DFT results

Ti2Pt3AuAl14 (I4mm), temperature: 1000, phases: crystal | r2SCAN | crystal volume V at T = 1000 K from ab initio MD: 17.29 Å^3/atom